Benchmark for rhombohedral Bi (R-3m)

Density. Calculations give 10.08 g/cm³ with DFT (PBEsol), 10.32 g/cm³ with DFT-LDA, 9.66 g/cm³ with r2SCAN+D4, 9.454 g/cm³ with r2SCAN meta-GGA, 9.68 g/cm³ with rev-vdW-DF2, 9.77 g/cm³ with r2SCAN+rVV10 and 9.425 g/cm³ with DFT (PBE). Measurements give 9.8 g/cm³ (native bismuth) and 9.79 g/cm³ (trigonal, single crystal, 295 K).